crystal, symmetry, method, shear modulus of elasticity [GPa], elastic modulus (E) [GPa]
zinc-blende AlP, F4̄3m, r²SCAN+rVV10, 51, 129